Simulation summary

With SCAN+rVV10, we obtain for Ge5Si2C (Cmm2) (at 8 GPa) a density of states N(E) averaged over approximately EF ± 0.2 eV of 0.045 states/eV per atom.

With RS-DDH, we obtain for half-Heusler ZrRhBi (biaxial ε∥ = +1%, (001) plane) a theoretical minimum direct band gap of 1.312 eV.

Calculations on monoclinic ZnCdSn2P2As2 (C2, no. 5) (uniaxial [001] strain of +2%) with hybrid DFT (HSE06) yield a theoretical band gap of 0.83 eV.

With DFT (PBEsol), we obtain for trigonal ScGa4AlN6 (P3m1, no. 156) a compression modulus of 180 GPa.